DFT results

formula	symmetry	system	functional	remark	result
adsorbed layer of CHC on Si-terminated C54-TiSi2(111)	-	in-plane cell area 1.36 nm²	rev-vdW-DF2	-	work function at a coverage of 0.7 per nm² 4.60 eV; average net Bader charge on each adsorbate at 0.7 nm^-2 -2.46 e; work function at a coverage of 2.9 per nm² 4.39 eV; average net Bader charge on each adsorbate at 2.9 nm^-2 -2.35 e
SiH* on Ir(211)	-	in-plane cell area 1.09 nm²	rev-vdW-DF2	at best metastable in rev-vdW-DF2; a forced packing, past saturation	work function at a coverage of 16.4 per nm² 4.19 eV; average net Bader charge on each adsorbate at 16.4 nm^-2 0.73 e
Al(CH3)* on Ru(10-15)	-	in-plane cell area 1.35 nm²	rev-vdW-DF2	-	work function at a coverage of 8.9 per nm² 4.38 eV; average net Bader charge on each adsorbate at 8.9 nm^-2 1.07 e; work function at a coverage of 11.8 per nm² 4.57 eV; average net Bader charge on each adsorbate at 11.8 nm^-2 1.08 e
Rh	Fm-3m	free-standing 1.14 nm thick (100) film, 6 atomic layers, with 6.9 O atoms/nm² adsorbed in an ordered layer on the top face	r²SCAN	this method missed its lab check on elements' work functions	work function Φ averaged over both faces 5.46 eV
pristine Cu(111)	-	inhibitor layer of acetic acid (bound by AcOH → C2H3O2* + ½ H2), supercell area 1.48 nm², surface density 0.7 molecules per nm²	r2SCAN+rVV10	-	electron work function 4.63 eV
ethylbenzene-covered Mo(110)	-	1.75 nm² cell, PhEt: ethylbenzene	rev-vdW-DF2	-	work function at a coverage of 2.3 per nm² 3.38 eV; average net Bader charge on each adsorbate at 2.3 nm^-2 -1.09 e
initially bare Al(110), after adsorbing 17.8 Br per nm²	-	0.90 nm² cell	r2SCAN+rVV10	a rebuilt layer, which a real surface needn't reach; this method missed its lab check on level shifts	WF 5.50 eV; work function change relative to the unmodified surface 1.33 eV
cubic ruthenium aluminide	Pm-3m, No. 221	isolated 1.9 nm thick (110) slab, thickness: 9 atomic layers, adsorbate: H (ordered, top side only), coverage: 7.9 atoms/nm²	r²SCAN	this method missed its lab check on elements' work functions	work function Φ averaged over both faces 4.86 eV
hexagonal tantalum nitride	P-6m2, No. 187	free-standing [0001] nanowire (d = 0.44 nm), Ta2N2 per period, 4 atoms in total	PBEsol on rescaled r2SCAN geometries	this method missed its lab check on elements' work functions	work function Φ 4.65 eV